Computed values

When TiW3 in No. 10 (uniaxially strained by +0.75% along [001]) is calculated with LDA, the DOS within ~0.2 eV of EF is 0.855 states/eV per atom, the strain energy Es is 0.640 meV/atom and the tension-positive uniaxial stress is 1.930 GPa.
We ran WC on fluorite-type SnO2 and found that its DOS within ~0.2 eV of EF is 0.021 states/eV per atom.
When Si4C3Ge in No. 25 (at 2 GPa) is calculated with rev-vdW-DF2, the DOS within ~0.2 eV of EF is 0.116 states/eV per atom.
When TaP in P-6m2 is calculated with revPBE, the DOS within ~0.2 eV of EF is 0.142 states/eV per atom.
When GeGaSbSe4 in No. 119 is calculated with GGA-PBEsol, the DOS within ~0.2 eV of EF is 0.180 states/eV per atom.
We ran LAK on Sn2PbSi5 in No. 6 ((001) in-plane biaxial strain of +3.6%) and found that its DOS within ~0.2 eV of EF is 0.015 states/eV per atom.
We ran GGA-PBE on a two-dimensional (2D) nanosheet of Y2C2IBr (uniaxial strain εxx = -1%, x ∥ shortest lattice vector) and found that its DOS within ~0.2 eV of EF is 0.308 states/eV per atom, its strain energy Es is 0.989 meV/atom and its uniaxial stress (tension positive) is -1.006 N/m.
We ran SCAN on PbSiGe6 in No. 38 (uniaxial ε_[010] = +1.6%, ε⊥ = 0) (remark: doubtful: the k-mesh, or the interpolation on it, may be too coarse) and found that its DOS within ~0.2 eV of EF is 0.083 states/eV per atom.
When PdPtAsI in No. 156 is calculated with r²SCAN, the DOS within ~0.2 eV of EF is 0.607 states/eV per atom and the average Fermi velocity is 3.474 10⁵ m/s.
We ran r²SCAN on BaCuRuAs2 in No. 119 ((001) in-plane biaxial strain of +1%) and found that its DOS within ~0.2 eV of EF is 0.657 states/eV per atom, its strain energy Es is 1.251 meV/atom and its half-trace of the in-plane stress tensor (compression negative) is 0.979 GPa.
When GeSb2S4 in No. 166 ((0001) in-plane biaxial strain of +1%) is calculated with rVV10, the DOS within ~0.2 eV of EF is 0.458 states/eV per atom, the strain energy Es is 1.540 meV/atom and the half-trace of the in-plane stress tensor (compression negative) is 1.042 GPa.
We ran LDA on CdTiO2Te in No. 123 and found that its DOS within ~0.2 eV of EF is 0.224 states/eV per atom.
We ran LAK on breithauptite (NiSb) in P63/mmc (-1% uniaxial strain along [0001]) and found that its DOS within ~0.2 eV of EF is 0.473 states/eV per atom, its average Fermi velocity is 6.326 10⁵ m/s, its strain energy Es is 0.676 meV/atom and its tension-positive uniaxial stress is -1.229 GPa.
When γ-TiCu in P4/nmm is calculated with GGA-PBE, the DOS within ~0.2 eV of EF is 0.619 states/eV per atom and the average Fermi velocity is 3.670 10⁵ m/s.
When Se in No. 221 ((001) biaxial strain, ε∥ = +3.6%, ε⊥ = 0) is calculated with PBE+SOC, the DOS within ~0.2 eV of EF is 0.593 states/eV per atom and the half-trace of the in-plane stress tensor (compression negative) is 4.454 GPa.
When MgY2Ge2 in No. 127 ((100) in-plane biaxial strain of +3%) is calculated with GGA-PBEsol, the DOS within ~0.2 eV of EF is 0.323 states/eV per atom, the strain energy Es is 17.63 meV/atom and the half-trace of the in-plane stress tensor (compression negative) is 4.191 GPa.
We ran LDA on GaAlCO in No. 156 (at 5 GPa) (remark: doubtful: the average over energy may be far from the value at the Fermi level itself, and can even change the other way) and found that its DOS within ~0.2 eV of EF is 0.123 states/eV per atom.
We ran WC on MnZn3 in No. 221 (remark: not the ground state) and found that its DOS within ~0.2 eV of EF is 0.535 states/eV per atom, its average Fermi velocity is 5.102 10⁵ m/s, its spin polarization near EF is -20.97 %, its G_VRH is 72.39 GPa, its E_Hill is 183.2 GPa and its elastic tensor component C11 is 179.7 GPa.
When Si5C4Ge in No. 119 (uniaxially strained by +1% along [001]) is calculated with r²SCAN, the DOS within ~0.2 eV of EF is 0.142 states/eV per atom, the strain energy Es is 1.004 meV/atom and the tension-positive uniaxial stress is 2.883 GPa.
When Bi in No. 129 (at 3 GPa) is calculated with revPBE, the DOS within ~0.2 eV of EF is 0.555 states/eV per atom and the average Fermi velocity is 13.37 10⁵ m/s.
We ran r²SCAN on Sn4C3Ge in P3m1 and found that its DOS within ~0.2 eV of EF is 0.247 states/eV per atom.
We ran rev-vdW-DF2 on Ta3Mn3Sb2 in No. 25 and found that its DOS within ~0.2 eV of EF is 0.672 states/eV per atom, its spin polarization near EF is 27.14 % and its highest spin magnetic moment among all atomic sites is 2.321 Bohr magnetons.
We ran AM05 on CuGe2 in I4/mmm and found that its DOS within ~0.2 eV of EF is 0.403 states/eV per atom and its average Fermi velocity is 9.626 10⁵ m/s.
We ran LDA on WMoNi2 in No. 25 ((100) in-plane biaxial strain of -0.8%) and found that its DOS within ~0.2 eV of EF is 0.847 states/eV per atom.
We ran WC on YLuSbBi in No. 160 (constrained to the YLuAsBi lattice) and found that its DOS within ~0.2 eV of EF is 0.160 states/eV per atom and its average Fermi velocity is 7.891 10⁵ m/s.
We ran revTPSS on L10 TiRh and found that its DOS within ~0.2 eV of EF is 1.189 states/eV per atom and its average Fermi velocity is 3.652 10⁵ m/s.
We ran SCAN on Ru2MoSi6 in I4/mmm and found that its DOS within ~0.2 eV of EF is 0.424 states/eV per atom.
We ran rVV10 on GeBiSbTe4 in No. 160 ((0001) in-plane biaxial strain of +1.6%) (remark: doubtful) and found that its DOS within ~0.2 eV of EF is 0.200 states/eV per atom.
We ran LAK on HfWZr2Si4 in No. 6 and found that its DOS within ~0.2 eV of EF is 0.428 states/eV per atom.
We ran GGA-PBEsol on Sn2Pb3Si3 in No. 160 and found that its DOS within ~0.2 eV of EF is 0.422 states/eV per atom.
We ran vdW-DF-C09 on Sn2S3Te in No. 156 and found that its DOS within ~0.2 eV of EF is 0.247 states/eV per atom.
We ran GGA-PBEsol on Zr4HfCN4 in No. 160 and found that its DOS within ~0.2 eV of EF is 0.321 states/eV per atom.